DFT results

r2SCAN meta-GGA gives Tl₂AgSbSe₄ (I-42m) an ε_elec from r2SCAN of 9.58. r2SCAN meta-GGA gives Mn₃SbTe₂ (P6₃/mmc) a maximum local magnetic moment of 4.31 μB, a magnetization of 0.33 T, a magnitude of the spin polarisation P at the Fermi energy of 83 % and an energy gain of the FM state over the most stable alternative spin configuration of -72.6 meV per magnetic atom. DFT (PBE) predicts that SrSiN₂ (P2₁/c) has a ΔHf of -1.16 eV/atom. r²SCAN+U gives BeFe₂(TeO₃)₄ (Cc) a maximum local magnetic moment of 3.80 μB, a magnetization of 0.00 T and an energy gain of the FM state over the most stable alternative spin configuration of -6.1 meV per magnetic atom. DFT (PBE) gives ScFe₂Ir₅ (I4/mmm) a magnetic moment of 0.00 μ_B/atom. r²SCAN+U predicts that TlFe2F7 (Ima2) has a computed VBM–CBM gap of 3.18 eV. r2SCAN meta-GGA predicts that NaMoO₂ (R-3m) (non-spin-polarized) has a V/N of 10.3 Å³/atom. HSEsol predicts that LuCu₂ScS₄ (P3m1) has a magnetic moment of 0.00 μ_B/atom. DFT (PBE) predicts that NaBiS2 (I41/amd) has a V/N of 24.0 Å³/atom. DFT (PBEsol) gives YAgS2 (R-3m) a ρ_calc of 5.32 g/cm^3. HSEsol predicts that AgCuB2S4 (Pc) has a computed VBM–CBM gap of 3.38 eV. r²SCAN+U gives Co2WCl7 (P2/c) a V/N of 27.7 Å³/atom. r2SCAN meta-GGA gives Li₂Ba₂Cd₁₅ (R-3m) a ρ_calc of 7.17 g/cm^3, a decomposition energy ΔEd (compound minus competing phases) of 11 meV per atom, an energy of cohesion of 1.46 eV/atom and an electronic DOS g(EF) of 0.37 per eV per atom. r2SCAN meta-GGA gives MnFeN₂ (F-43m) a ρ_calc of 5.34 g/cm^3, a decomposition energy ΔEd (compound minus competing phases) of 72 meV per atom, an energy of cohesion of 4.66 eV/atom and an electronic DOS g(EF) of 0.35 per eV per atom. r²SCAN+U gives NaCoF₄ (Fdd2) a magnetic moment of 0.00 μ_B/atom. r2SCAN meta-GGA gives Lu4PdGa12 (Im-3m) a ρ_calc of 9.02 g/cm^3, a decomposition energy ΔEd (compound minus competing phases) of -20 meV per atom, an energy of cohesion of 3.84 eV/atom and an electronic DOS g(EF) of 0.16 per eV per atom.